{"compound": "extra O atom at an interstitial site near the amorphous Al₂O₃/amorphous InGaZn₄O₇ interface", "system": "0.6 Å into the amorphous InGaZn4O7 from interface 2, bonded to 1 In + 1 O + 1 Zn at charge 0, bonded to 1 Al + 2 In + 1 Zn at charge -2", "method": "HISS", "remark": "one site in one model; not converged with the cell's size; the same calculation in HSE06 missed its lab check", "ε(0/-2) − E_VBM, a-InGaZn₄O₇ [eV]": 2.19}
{"compound": "Zn on Hf's site near the interface of amorphous HfO2 on amorphous InGaZn4O7", "system": "1.0 Å into the amorphous HfO2 from interface 1, at a site bonded to 5 O", "method": "HISS", "remark": "one site in one model; the same calculation in HSE06 missed its lab check", "ε(+2/0) − E_VBM, a-InGaZn₄O₇ [eV]": 1.81, "ε(0/-2) − E_VBM, a-InGaZn₄O₇ [eV]": 2.20}